DFT results

InAs (indium monoarsenide) (space group #216), in shear on (110) along [001], other stresses relaxed; RPBE; true shear stress τ at γ = 21% 6.14 GPa; true shear stress τ at γ = 24.5% 6.88 GPa; true shear stress τ at γ = 28% 7.35 GPa; true shear stress τ at γ = 29.8% 7.14 GPa